r²SCAN+U and HSE06 gives MnNiLu2O6 (space group P21/c, No. 14) a vibrational frequency with the highest IR intensity of 471 1/cm, an intensity of the strongest IR band of 1039 km/mol, a total infrared intensity of 8172 km/mol and a highest polar longitudinal optical phonon frequency of 695 1/cm.